DFT results

## RbAu4TlP2 (I-4)
r²SCAN+rVV10 results
nearest-neighbour Au–P distance: 2.31 Å
nearest-neighbour Au–Tl distance: 3.27 Å
nearest-neighbour Rb–Au distance: 3.35 Å

## HfTi2AlC (P4/mmm)
DFT-r2SCAN results
nearest-neighbour Ti–C distance: 2.09 Å
nearest-neighbour Hf–C distance: 2.22 Å
nearest-neighbour Hf–Al distance: 2.96 Å

## Tl2BaTa2O7 (I4/mmm)
DFT-r2SCAN results
nearest-neighbour Ta–O distance: 1.85 Å
nearest-neighbour Ba–O distance: 2.83 Å
nearest-neighbour Tl–O distance: 2.88 Å

## Sc4MoSi3 (I4/mcm)
DFT-r2SCAN results
nearest-neighbour Mo–Si distance: 2.60 Å
Si–Si nearest-neighbor distance: 2.63 Å
nearest-neighbour Sc–Si distance: 2.77 Å

## K3OBr (P4/mbm)
r²SCAN+rVV10 results
nearest-neighbour K–O distance: 2.58 Å
nearest-neighbour K–Br distance: 3.47 Å

## Rb3Ge2Cl7 (I4/mmm)
r²SCAN+rVV10 results
nearest-neighbour Ge–Cl distance: 2.59 Å
nearest-neighbour Rb–Cl distance: 3.22 Å

## C10H6F2N4 (P-1)
r²SCAN+rVV10 results
nearest-neighbour H–N distance: 1.02 Å
nearest-neighbour C–H distance: 1.09 Å
nearest-neighbour C–N distance: 1.16 Å
nearest-neighbour C–F distance: 1.34 Å
C–C nearest-neighbor distance: 1.36 Å

## CaYAgSn (F-43m)
DFT-r2SCAN results
nearest-neighbour Ca–Ag distance: 3.22 Å
nearest-neighbour Ca–Sn distance: 3.22 Å
nearest-neighbour Y–Ag distance: 3.22 Å

## CsLa(CO3)2 (C2/c)
DFT-r2SCAN results
nearest-neighbour C–O distance: 1.27 Å
nearest-neighbour La–O distance: 2.45 Å
nearest-neighbour Cs–O distance: 3.03 Å

## Co2AlSi (P4/mmm)
DFT-r2SCAN results
nearest-neighbour Co–Al distance: 2.41 Å
nearest-neighbour Co–Si distance: 2.41 Å

## Li4HoSc3Se8 (R-3m)
DFT-r2SCAN results
nearest-neighbour Sc–Se distance: 2.72 Å
nearest-neighbour Li–Se distance: 2.74 Å
nearest-neighbour Ho–Se distance: 2.80 Å

## GaSn4 (C2/m)
DFT-r2SCAN results
Ga–Ga nearest-neighbor distance: 2.73 Å
nearest-neighbour Ga–Sn distance: 2.99 Å
Sn–Sn nearest-neighbor distance: 3.04 Å

## TmAlCO (P63mc)
DFT-r2SCAN results
nearest-neighbour Al–O distance: 1.80 Å
nearest-neighbour Al–C distance: 2.09 Å
nearest-neighbour Tm–O distance: 2.24 Å

## CuGa2Se4 (I-42m)
DFT-r2SCAN results
nearest-neighbour Cu–Se distance: 2.41 Å
nearest-neighbour Ga–Se distance: 2.42 Å

## Hf7Pt3 (P63mc)
DFT-r2SCAN results
nearest-neighbour Hf–Pt distance: 2.67 Å

## Sr3CdTa2O9 (C2)
DFT-r2SCAN results
nearest-neighbour Ta–O distance: 1.90 Å
nearest-neighbour Cd–O distance: 2.22 Å
nearest-neighbour Sr–O distance: 2.48 Å

## YbTcIrSi2 (I-4m2)
DFT-r2SCAN results
nearest-neighbour Ir–Si distance: 2.38 Å
nearest-neighbour Tc–Si distance: 2.38 Å
nearest-neighbour Yb–Tc distance: 3.18 Å

## Ca2CoB10 (Pbam)
DFT-r2SCAN results
B–B nearest-neighbor distance: 1.68 Å
nearest-neighbour Co–B distance: 2.07 Å
nearest-neighbour Ca–B distance: 2.86 Å

## RbH2PO2 (Pnma)
DFT-r2SCAN results
nearest-neighbour H–P distance: 1.42 Å
nearest-neighbour P–O distance: 1.51 Å
nearest-neighbour Rb–O distance: 2.86 Å

## CePd3Ga8 (R-3m)
DFT-r2SCAN results
nearest-neighbour Pd–Ga distance: 2.59 Å
nearest-neighbour Ce–Ga distance: 3.14 Å

## BaGaSn (P3m1)
DFT-r2SCAN results
nearest-neighbour Ga–Sn distance: 2.71 Å
nearest-neighbour Ba–Ga distance: 3.46 Å

## Y3AsTe3 (P63/m)
r²SCAN+rVV10 results
nearest-neighbour Y–As distance: 2.99 Å
nearest-neighbour Y–Te distance: 3.02 Å

## La2CdIn5 (I4/mmm)
DFT-r2SCAN results
nearest-neighbour Cd–In distance: 3.36 Å
In–In nearest-neighbor distance: 3.36 Å
nearest-neighbour La–In distance: 3.36 Å

## strontium hexafluorotitanate (Fm-3m)
DFT-r2SCAN results
nearest-neighbour Ti–F distance: 1.87 Å
nearest-neighbour Sr–F distance: 2.41 Å